compound & system & functional & remark & result \\
\hline
diamond (Fd-3m) with Al on 3.12% of the C sites (5.5×10²¹ cm⁻³) & periodic array of neutral dopants, at the undoped r2SCAN lattice, no spin-orbit coupling & r²SCAN & not checked against measurements; its carriers are neither clearly free nor bound & EC(doped) − EC(undoped) with the host cores aligned 0.193 eV; CBM spectral weight 88 %; atom-projected weight of Al at the conduction band edge EC 5.1 % \\
F-43m AlAs containing 3.4×10²⁰ cm⁻³ of Ge_As defects (1.56% of As sites) & periodic array of neutral dopants, at the undoped r2SCAN lattice, no spin-orbit coupling & r²SCAN & not checked against measurements; its carriers are neither clearly free nor bound & EC(doped) − EC(undoped) with the host cores aligned 0.021 eV; CBM spectral weight 100 %; atom-projected weight of Ge at the conduction band edge EC 0.5 % \\